## amorphous InGaZnO_x (In/Ga/Zn molar ratio 1/3/6), defect-free
HSE06 on r²SCAN geometries results
remark: such values missed their lab check; a learned potential made the glass
mean size of the quadrupole coupling C_Q of ⁶⁷Zn (highest of 4 quenched samples): 25.1 MHz
scatter (1σ) of the mean size of the quadrupole coupling C_Q of ⁶⁷Zn (over 4 quenched samples): 1.2 MHz
mean size of the quadrupole coupling C_Q of ⁷¹Ga (mean over 4 quenched samples): 17.3 MHz
mean size of the quadrupole coupling C_Q of ⁷¹Ga (lowest of 4 quenched samples): 15.0 MHz
mean size of the quadrupole coupling C_Q of ⁷¹Ga (highest of 4 quenched samples): 19.8 MHz
scatter (1σ) of the mean size of the quadrupole coupling C_Q of ⁷¹Ga (over 4 quenched samples): 2.3 MHz

## bare Ru(0001), reacted SiH2I2 (split into Si (on Ru), 2 × H (on Ru) and 2 × I (on Ru)), coverage 0.99 per nm²
r²SCAN on r²SCAN+rVV10 geometries results
remark: other products may be lower
work function with the adsorbate: 4.46 eV

## gaseous OsS2, name: osmium disulfide
r²SCAN-D4//ωB97X-D3(BJ) results
electronic energy of the quintet relative to the triplet: 0.48 eV

## single Rh adatom on freestanding single-layer h-BN with an B-centred tetravacancy (central B and its three neighbours removed)
HSE06+rVV10 on r²SCAN+rVV10 geometries results
remark: the same calculation in r2SCAN+rVV10 missed its lab check
binding energy (at its deepest site, against the free atom, positive if bound): 4.39 eV
energy relative to an adatom on the pristine sheet (at its deepest site): -3.44 eV

## H_i point defect near the interface of a-ZrO₂ on a-SiO₂, within amorphous SiO₂, 0.8 Å off interface 1, attached to 1 O in charge state q = +1, to 1 Zr in charge state q = -1
HSE06 results
remark: one site in one model; the H stays a proton, with its electrons on the stack's own atoms
net spin moment (charge state 0): 1 μB
length of the H atom's shortest bond, to O (charge state 0): 0.972 Å
intrinsic atomic orbital (IAO) charge of the H atom (charge state 0): 0.39 e
largest Hirshfeld spin of one atom, on Zr (charge state 0): 0.41 μB

## reaction of the silicon oxynitride model cluster Si(NH₂)₃-OSiH₃ with H₃PO₄ in water to break the Si–O bond, 3 additional explicit H₂O, etchant at 1 mol L⁻¹, associative reaction path
PBE0-D3(BJ)/SMD//B3LYP-D4 results
remark: this method missed its lab check
Gibbs energy of the reactant complex relative to the separated reactants (25 °C): -21.0 kJ/mol
Gibbs energy of the first transition state relative to the separated reactants (Si-O forms, 25 °C): -1.2 kJ/mol
Gibbs energy of the first intermediate relative to the separated reactants (adduct, 25 °C): -33.2 kJ/mol
Gibbs energy of the second intermediate relative to the separated reactants (adduct, 25 °C): 6.4 kJ/mol
Gibbs energy of the third transition state relative to the separated reactants (Si-O breaks, 25 °C): 16.0 kJ/mol
Gibbs energy of the product complex relative to the separated reactants (25 °C): -18.6 kJ/mol

## polar orthorhombic (Pca21) HfO₂ with La on 6.25% of the cation sites and compensating vacancies on 1.56% of the O sites, one Hf₃₀La₂O₆₃ quasi-random supercell as a single-domain (001) film, equibiaxial strain of +2%, Voigt axes set with 1 on the long axis and 3 on the polarization vector counted from the fluorite structure
LDA results
remark: not checked against measurements
piezoelectric constant d33,f of a clamped film (along its normal): -6.08 pm/V

## reaction Ir(hfac)* + H* → Ir* + Hhfac* on Ir(211), Hhfac: hexafluoroacetylacetone (enol), hfac: hexafluoroacetylacetonate
rev-vdW-DF2 results
remark: this method puts whole depositions too far uphill
reaction energy (each species adsorbed separately): 0.42 eV

## non-polar orthorhombic (Pbcn) HfO2 with Gd on 3.12% of the cation sites and Nb on 3.12% of the cation sites, stress-free, one quasi-random Hf30GdNbO64 cell
HSE06 on r²SCAN+rVV10 geometries results
remark: not checked against measurements; 4f levels left out
highest filled level relative to the polar Pca21 phase's (aligned at the anions): -0.37 eV
lowest empty level relative to the polar Pca21 phase's (aligned at the anions): 0.21 eV

## a free-standing (0001) film of 5 cation layers cut from layered hexagonal (P63/mmc) ZnO, indexed on a 3.4 × 3.4 × 4.4 Å cell, bare
r²SCAN+rVV10 results
remark: this method missed its lab check
change from the bulk in the spacing between cation layers 1 and 2 (counted from the surface, mean of both faces): -2.2 %
change from the bulk in the spacing between cation layers 2 and 3 (counted from the surface, mean of both faces): 0.3 %

## Be-doped rock-salt MgO (4 Be replacing Mg in 16 formula units), single quasirandom supercell, space group P1, (001) film with in-plane lattice fixed to that of NbN
r²SCAN+rVV10 results
remark: not checked against measurements; the rock-salt cell is far from its ideal form
share of O in the valence band edge: 0.97
share of O in the conduction band edge: 0.53
share of Mg in the conduction band edge: 0.37
share of Be in the conduction band edge: 0.10

## model native oxide of W: a-WO₃, 4.1 OH nm⁻², tetrakis(dimethylamido)hafnium adsorbed on a full inhibitor layer of acetic acid (bound by AcOH + OH* → C2H3O2* + H2O; 3.4 per nm²), less one molecule per cell,, 1.46 nm² periodic slab model
transition-state theory on HSE06-D3(BJ)//r²SCAN+rVV10 results
remark: not checked against measurements; one patch of a glass that a learned potential made; with estimated vibrations
Arrhenius activation energy of molecular desorption (250 °C): 1.36 eV
log10 of the rate constant of molecular desorption in s⁻¹ (150 °C): 6.3
log10 of the rate constant of molecular desorption in s⁻¹ (250 °C): 9.4
log10 of the rate constant of molecular desorption in s⁻¹ (350 °C): 11.4

## aqueous conversion of [Ni(C3H2O4)(OH)(H2O)3]⁻ (octahedral, triplet, ligand bound by 2 carboxyl O) to [Ni(C3H2O4)(OH)(H2O)2]⁻ (square pyramidal, triplet, ligand bound by 2 carboxyl O), balanced by liquid water; ligand, in any protonation state: malonate
ωB97M-V/SMD//B3LYP-D4 with no outer waters results
remark: not checked against measurements
standard Gibbs energy change at 25 °C: 7.5 kJ/mol

## rock-salt Al₀.₈₃Sc₀.₁₇N doped with 4.17 at.% In (cation basis), 0 GPa, Al₃₈Sc₈In₂N₄₈ quasirandom supercell, single configuration
HSE06 on r²SCAN+rVV10 geometries results
remark: not checked against measurements
highest filled level relative to the wurtzite phase's (aligned at the anions): 0.97 eV
lowest empty level relative to the wurtzite phase's (aligned at the anions): -0.41 eV

## gaseous POBr2, name: dibromooxophosphorus
PBE0-D3(BJ)//ωB97X-D3(BJ) results
remark: not checked against measurements
vertical ionization energy: 9.74 eV
adiabatic ionization energy: 8.71 eV
vertical electron affinity: 2.76 eV
adiabatic electron affinity: 3.63 eV
anion vertical detachment energy: 4.20 eV

## amorphous In-Zn oxide (In:Zn = 1:1), H atom (of a hydroxyl; nearest O at 0.973 and 2.19 Å; its O has In at 2.25 Å (which has 5 O), In at 2.31 Å (5 O), In at 2.50 Å (5 O)) at interstitial H (charge -1; as a hydroxyl; nearest metals In at 2.6 Å, Zn at 2.6 Å, In at 2.6 Å, Zn at 2.7 Å and In at 2.9 Å)
HSE06 on r²SCAN geometries results
remark: such values missed their lab check, which had only other elements; a learned potential made the glass; it may ionize in a larger cell; metals trap two of the electrons, and in HSE06 such forms are almost never as stable as charge +1
quadrupole coupling C_Q of ²H: 0.280 MHz
field-gradient asymmetry η: 0.03